vdW-DF3-opt1 gives the (001) surface of AuZn (P213) (5.0 Å film) (remark: doubtful: it includes the strain energy of another functional's geometry) a surface energy of 0.94 J/m2.
HSE06 predicts that a (1 0 1) slab of Y4ScS4 (#87) (film 9.1 angstroms in thickness) (remark: doubtful: it includes the strain energy of another functional's geometry) has a surface energy of 1.09 J/m2.
HISS gives a (0 1 0) slab of La2CuSi2 (#12) (film 8.4 angstroms in thickness) (remark: doubtful: it includes the strain energy of another functional's geometry) a surface energy of 1.30 J/m2.
r2SCAN predicts that the (100) surface of Hf3CoGe2 (Pnma) (10.5 Å film) has a surface energy of 1.82 J/m2.
PBEsol gives the (10-10) surface of Sr2CdO3 (P-3m1) (15.4 Å film) (remark: doubtful: the cells may differ in a second way, such as a distortion that only some of them made, so their differences needn't come from the stated change) a surface energy of 1.25 J/m2.
LDA gives a (1 0 1) slab of Ti3Sb (#140) (film 11.6 angstroms in thickness) (remark: doubtful: it includes the strain energy of another functional's geometry) a surface energy of 1.83 J/m2.
r2SCAN predicts that the (100) surface of Y5Bi4Te (I4/m) (9.8 Å film) has a surface energy of 0.72 J/m2.
MACE-MPA-0 (machine-learned potential) gives the (0001) surface of Ta2Mo5 (R-3m) (19.3 Å film) a surface energy of 3.10 J/m2.
PBEsol gives a (11-20) slab of W2TiSiC4 (#156) (film 6.4 angstroms in thickness) (remark: doubtful: the cells may differ in a second way, such as a distortion that only some of them made, so their differences needn't come from the stated change) a surface energy of 1.51 J/m2.
r2SCAN+SOC predicts that a (1 0 0) slab of HfZrMo (#107) (film 8.4 angstroms in thickness) has a surface energy of 2.08 J/m2.
HISS gives a (11-20) slab of ZrAuCu (#187) (film 8.9 angstroms in thickness) (remark: doubtful: it includes the strain energy of another functional's geometry) a surface energy of 1.98 J/m2.
r2SCAN+SOC gives a (0 0 1) slab of Cu2HfS2Se (#12) (film 13.3 angstroms in thickness) (remark: doubtful: it includes the strain energy of another functional's geometry) a surface energy of 0.43 J/m2.
SevenNet-0 (machine-learned potential) gives a (1 0 1) slab of Ta4FeRh (#124) (film 5.9 angstroms in thickness) a surface energy of 2.42 J/m2.
HSE06 gives the (100) surface of Hf2In5 (P4/mbm) (15.3 Å film) (remark: doubtful: it includes the strain energy of another functional's geometry) a surface energy of 1.27 J/m2.
HSE06 predicts that a (1 0 0) slab of CdHg2S3 (#119) (film 6.2 angstroms in thickness) has a surface energy of 0.30 J/m2.
PBEsol predicts that a (1 1 0) slab of ScPd5Zn4 (#123) (film 9.0 angstroms in thickness) has a surface energy of 1.24 J/m2.